DFT results

a search for hops corrected in HSE06 (with a learned potential, which alone relaxed some or all structures) predicts that MoSiO5 (P4/n) (ion: H, by: interstitial, directions: 3) has a migration barrier for interstitial H in all three directions, by HSE06 of 0.56 eV.
r²SCAN (on a learned potential's structures, which DFT didn't relax again where its forces were small, with any size correction from that potential's own relaxations) predicts that Ba3Ir2O9 (R-3c) (remark: here with no correction for the supercell's size) has a migration barrier for interstitial Cu along the easiest path of 1.07 eV.
r²SCAN+rVV10 gives Ag3SbSe2S2 (C2) a bulk modulus of 39 GPa.
r²SCAN+U+rVV10 gives CuTcO4 (P3121) a net magnetic moment of 0.00 μB per atom.